Simulation summary

- wurtzite ZnO (P63mc), Cu on Zn's site, charge 0, spin 1/2, about Cs symmetry, nucleus: Zn with 4 O at 1.97 Å, 3.23 Å from the atom with the most spin: HSE06 (remark: its structure isn't quite that of the measured centre; the isotropic part lacks core polarization) a$_{iso}$(⁶⁷Zn) 0.67 MHz, b(⁶⁷Zn) (hyperfine convention A∥ = a + 2b) 0.29 MHz
- InGaZnO$_4$ (#10), zinc antisite on the gallium site neighboring a zinc antisite on the gallium site, Ga and Zn ordered in rows, charge +1, spin 3/2, about Cs symmetry, nucleus: Zn with 5 O at 1.96 to 2.07 Å, part of the defect, 2.0 Å from the atom with the most spin: HSE06 (remark: the isotropic part lacks core polarization) a$_{iso}$(⁶⁷Zn) -12.9 MHz, b(⁶⁷Zn) (hyperfine convention A∥ = a + 2b) 0.26 MHz